orthorhombic LiAgThTe3 (Cmcm) / r2SCAN+rVV10 / nearest-neighbour bond length d(Ag–Te) 2.77 Å / nearest-neighbour bond length d(Th–Te) 3.13 Å / nearest-neighbour bond length d(Li–Te) 3.14 Å
tetragonal Sr2ZrF8 (I-42m) / r²SCAN / nearest-neighbour bond length d(Zr–F) 2.02 Å / nearest-neighbour bond length d(Sr–F) 2.34 Å
Li2BaSi (Pmmn) / r²SCAN / d_NN(Li–Li) 2.67 Å / nearest-neighbour bond length d(Li–Si) 2.68 Å / nearest-neighbour bond length d(Li–Ba) 3.39 Å
trigonal Bi2Te2BrCl (P3m1) / r2SCAN+rVV10 / nearest-neighbour bond length d(Bi–Cl) 2.97 Å / nearest-neighbour bond length d(Bi–Te) 3.02 Å / nearest-neighbour bond length d(Bi–Br) 3.10 Å
Mn2Ir5ZnB2 (P4/mbm) / r²SCAN / nearest-neighbour bond length d(Ir–B) 2.14 Å / nearest-neighbour bond length d(Ir–Zn) 2.56 Å / nearest-neighbour bond length d(Mn–B) 2.57 Å
rhombohedral Cu3Sn4 (R-3m) / r²SCAN / d_NN(Cu–Cu) 2.50 Å / nearest-neighbour bond length d(Cu–Sn) 2.67 Å
orthorhombic Ca2AgCoF8 (Cmmm) / r2SCAN+U / nearest-neighbour bond length d(Co–F) 1.97 Å / nearest-neighbour bond length d(Ag–F) 2.14 Å / nearest-neighbour bond length d(Ca–F) 2.24 Å
BaRh6SiSb3 (P-6m2) / r²SCAN / nearest-neighbour bond length d(Rh–Si) 2.48 Å / nearest-neighbour bond length d(Rh–Sb) 2.66 Å / nearest-neighbour bond length d(Ba–Sb) 3.23 Å
Sr2MgPd4Bi3 (P-4m2) / r2SCAN+rVV10 / nearest-neighbour bond length d(Pd–Bi) 2.69 Å / nearest-neighbour bond length d(Mg–Pd) 2.72 Å / nearest-neighbour bond length d(Sr–Bi) 3.51 Å
monoclinic RbSrCdBr5 (C2/c) / r2SCAN+rVV10 / nearest-neighbour bond length d(Cd–Br) 2.60 Å / nearest-neighbour bond length d(Sr–Br) 2.92 Å / nearest-neighbour bond length d(Rb–Br) 3.32 Å
tetragonal YPd8Pt4 (I4/mmm) / r²SCAN / nearest-neighbour bond length d(Pd–Pt) 2.63 Å / nearest-neighbour bond length d(Y–Pd) 3.12 Å
Ag3Sn3Se8 (R-3m) / r2SCAN+rVV10 / nearest-neighbour bond length d(Ag–Se) 2.55 Å / nearest-neighbour bond length d(Sn–Se) 2.70 Å
orthorhombic Ca5LaIn6 (Cmmm) / r²SCAN / nearest-neighbour bond length d(Ca–In) 3.29 Å / nearest-neighbour bond length d(La–In) 3.38 Å
orthorhombic TlMnCl3 (Pnma) / r2SCAN+U / nearest-neighbour bond length d(Mn–Cl) 2.53 Å / nearest-neighbour bond length d(Tl–Cl) 3.26 Å
monoclinic Rb2Li2ThS4 (C2/m) / r2SCAN+rVV10 / nearest-neighbour bond length d(Li–S) 2.44 Å / nearest-neighbour bond length d(Th–S) 2.78 Å / nearest-neighbour bond length d(Rb–S) 3.38 Å
tetragonal Ba11In6O3 (I4/mcm) / r²SCAN / nearest-neighbour bond length d(Ba–O) 2.71 Å / d_NN(In–In) 2.87 Å
hexagonal Ba4Au9Al13 (P-6m2) / r²SCAN / nearest-neighbour bond length d(Au–Al) 2.57 Å / nearest-neighbour bond length d(Ba–Au) 3.33 Å
monoclinic Na2CeSn3Se6 (C2/m) / r2SCAN+rVV10 / nearest-neighbour bond length d(Ce–Se) 2.85 Å / nearest-neighbour bond length d(Sn–Se) 2.90 Å / nearest-neighbour bond length d(Na–Se) 2.99 Å
AgS4 (C2/m) / r2SCAN+rVV10 / d_NN(S–S) 2.00 Å / nearest-neighbour bond length d(Ag–S) 2.51 Å
tetragonal Rb3TcH8 (I-42m) / r²SCAN / nearest-neighbour bond length d(Tc–H) 1.68 Å / nearest-neighbour bond length d(Rb–H) 2.77 Å
Y2Ga2Al (C2/m) / r²SCAN / nearest-neighbour bond length d(Ga–Al) 2.58 Å / d_NN(Ga–Ga) 2.61 Å / nearest-neighbour bond length d(Y–Ga) 3.01 Å
tetragonal YScMg (I4mm) / r²SCAN / nearest-neighbour bond length d(Sc–Mg) 3.17 Å / nearest-neighbour bond length d(Y–Mg) 3.36 Å
trigonal AgCrMo2O8 (P-3m1) / r2SCAN+U / nearest-neighbour bond length d(Mo–O) 1.72 Å / nearest-neighbour bond length d(Cr–O) 1.96 Å / nearest-neighbour bond length d(Ag–O) 2.54 Å
orthorhombic Ni3RuSi2 (Pmc21) / r²SCAN / nearest-neighbour bond length d(Ni–Si) 2.19 Å / nearest-neighbour bond length d(Ru–Si) 2.42 Å
rhombohedral Sc3Ni8Sn (R3m) / r²SCAN / d_NN(Ni–Ni) 2.40 Å / nearest-neighbour bond length d(Sc–Ni) 2.79 Å / nearest-neighbour bond length d(Ni–Sn) 2.81 Å
rhombohedral Sr3Au4 (R-3) / r²SCAN / d_NN(Au–Au) 3.05 Å / nearest-neighbour bond length d(Sr–Au) 3.07 Å
orthorhombic Y2CoRh (Amm2) / r²SCAN / nearest-neighbour bond length d(Co–Rh) 2.53 Å / nearest-neighbour bond length d(Y–Rh) 2.87 Å / nearest-neighbour bond length d(Y–Co) 2.91 Å
hexagonal Hf6FeGa2 (P-62m) / r²SCAN / nearest-neighbour bond length d(Hf–Fe) 2.56 Å / nearest-neighbour bond length d(Hf–Ga) 2.90 Å
orthorhombic PdSbO4 (Pnc2) / r²SCAN / nearest-neighbour bond length d(Sb–O) 1.96 Å / nearest-neighbour bond length d(Pd–O) 2.02 Å
Rb2PdF6 (P63mc) / r²SCAN / nearest-neighbour bond length d(Pd–F) 1.92 Å / nearest-neighbour bond length d(Rb–F) 2.95 Å
tetragonal Ta5W (P4/mmm) / r²SCAN / nearest-neighbour bond length d(Ta–W) 2.80 Å / d_NN(Ta–Ta) 2.84 Å
hexagonal Ba4Ga5 (P63/mmc) / r²SCAN / d_NN(Ga–Ga) 2.68 Å / nearest-neighbour bond length d(Ba–Ga) 3.47 Å